Q: What does DFT-r2SCAN give for AgAl4 (space group R-3m)?
A: The formation energy is -0.01 eV/atom.